Computed values

When B2 ThSb is calculated with r²SCAN (remark: the magnetic order is undecided), the largest atomic moment is 0.36 μB, the magnetisation is 0.14 T, the size of the spin polarisation at Fermi level is 1 % and the lead of parallel spins over the best other order is 4 meV per magnetic atom.